First-principles data

V5Ru3 in P4/mmm, no. 123, +2.25% biaxial strain in the (001) plane, other dimensions held | DFT (r2SCAN) | average nearest-neighbor distance: 2.610 angstrom | shortest bond length from Ru to its first coordination sphere: 2.624 angstrom | longest Ru–neighbour distance in the first coordination sphere: 2.631 angstrom
Fe4Co2PdNi in P4mm, no. 99, at 6 GPa | DFT (PBEsol) | unit-cell edge length a: 2.642 angstrom | unit cell dimension c: 12.85 angstrom | D_calc: 9.374 g cm⁻³ | average nearest-neighbor distance: 2.434 angstrom | shortest bond length from Fe to its first coordination sphere: 2.367 angstrom | longest Fe–neighbour distance in the first coordination sphere: 3.002 angstrom
Al3AuO6 in P-1, no. 2, at 2 GPa | DFT (r2SCAN) | calculated smallest direct gap: 2.108 eV
Nb2MoCrN4 in P-6m2 | SevenNet-l3i5 (machine-learned potential) | E_f: -0.5 eV/atom
LaAu2Li2 in I4/mmm, no. 139 | PBEsol+D3(BJ) | D(E) averaged from about 0.2 eV below to about 0.2 eV above EF: 0.454 states/eV per atom
B2 RhAl in Pm-3m, no. 221 | AM05 | volume per atom: 13 Å3/atom
Fe3Mn in P2/m, no. 10 | rev-vdW-DF2 | volume per atom: 11 Å3/atom
FeTi2Si2 in C2/m, no. 12, -3% biaxial strain in the (001) plane | PET-OMat-S (machine-learned potential) | volume per atom: 13 Å3/atom
ScPt2Ga in P4/mmm, no. 123 | DFT-LDA | E_f: -1.0 eV/atom
Ni5Co2Sn in I4/mmm | vdW-DF-cx | magnetic moment: 0.6 μB/atom
Co4Cu3Al in Cm | DFT (PBEsol) | magnetic moment: 0.6 μB/atom
MgGa6Al in P4/mmm, no. 123, at 10 GPa | DFT (r2SCAN) | volume per atom: 15 Å3/atom